Calculated properties

At the hybrid DFT (HSE06) level, SbSc3Te2 (space group Immm) shows a volume of 25.2 Å³/atom.